[HSE06 on r²SCAN geometries] amorphous InGaZnO4, Ga atom (bonded to 4 O; 3.52 Å from the defect) at an O vacancy (charge 0; the missing O was bonded to 1 Ga and 2 Zn; nearest metals Zn at 1.8 Å, Zn at 2.4 Å, Ga at 3.5 Å, Zn at 3.6 Å and Zn at 3.6 Å) (remark: such values missed their lab check; a learned potential made the glass; it may ionize in a larger cell; includes a lasting rearrangement of the glass): gallium-71 quadrupolar coupling C_Q = 8.7 MHz